Within HSE06, F1 Te1 Tl2 (C2/m) is found to have a calculated direct gap E_g^dir of 1.86 eV, a calculated electronic band gap E_g with SOC included of 1.33 eV and a calculated minimum direct band gap with spin-orbit coupling of 1.58 eV.

Within r²SCAN+rVV10, Ba1 Cu1 P1 Sn1 (P4/nmm) is found to have a ratio of absorption cross-section to particle volume for a small sphere suspended in water at wavelengths of 400 to 700 nm of 23 μm²/μm³ and a ratio of absorption cross-section to particle volume for a small sphere suspended in water at wavelengths of 700 to 1350 nm of 4.6 μm²/μm³.

Within r²SCAN, In15SnO24 (C2) is found to have a V_zz(Sn) of -4.92 ×10²¹ V/m² and an asymmetry parameter of the electric field gradient at Sn of 0.81.

Within r²SCAN, Al4 Ca2 Cu1 Ge2 (I4/mmm) is found to have an elastic constant C11 of 121 GPa, an elastic constant C12 of 50.5 GPa, an elastic constant C13 of 35.4 GPa, an elastic constant C33 of 133 GPa, an elastic constant C44 of 45.2 GPa and an elastic constant C66 of 46.4 GPa.

Within r²SCAN, Cu2 Pt3 Zn1 (P-3m1) is found to have a ratio of absorption cross-section to particle volume for a small sphere suspended in water at wavelengths of 400 to 700 nm of 17 μm²/μm³ and a ratio of absorption cross-section to particle volume for a small sphere suspended in water at wavelengths of 700 to 1350 nm of 4.7 μm²/μm³.

Within r²SCAN+rVV10, Bi1 Ga4 Sb2 Te1 (I-42m) is found to have a cell volume per atom of 30.6 Å³ per atom.

Al3 Au8 (R-3c) was studied in r²SCAN, where its DOS at the Fermi level (SOC included) equals 0.17 per eV per atom.

Au1 Ga1 O2 (P6_3/mmc) was studied in r²SCAN, where its ab-plane hole mass equals 0.49 mₑ and its hole effective mass along the c axis equals 2.4 mₑ.

The 193Ir Mössbauer effect in Ba2 In1 Ir3 Sn4 (P-4m2) was studied in r²SCAN, where its average Mössbauer isomer shift (IS) referenced to iridium metal equals -0.18 mm/s.

N4 O1 Y5 (Immm) was studied in r²SCAN, where its PDOS(E_F) of yttrium 4d orbitals per eV per atom of Y equals 0.23, its PDOS(E_F) of oxygen 2p orbitals per eV per atom of O equals 0.022 and its PDOS(E_F) of nitrogen 2p orbitals per eV per atom of N equals 0.038.

C12H8CdN2O3S2 (P-1) was studied in r²SCAN+rVV10 shifted to the HSE06 gap, where its long-wavelength refractive index equals 1.95, its high-frequency dielectric constant equals 3.78, its RI at 589 nm equals 2.03, its optical anisotropy Δn in the long-wavelength limit equals 0.457, its birefringence at a wavelength of 589 nm equals 0.556 and its Abbe number V_d equals 14.

Within r²SCAN, As1 Ge3 S2 Y6 (C2/m) is found to have a resistivity–mean free path product along the worst axis of 46.6 ×10⁻¹⁶ Ω m².